Computed values

1. CoZn8 [I4/mmm]: r²SCAN nearest neighbours (Co–Zn) 2.59 Å, nearest neighbours (Zn–Zn) 2.62 Å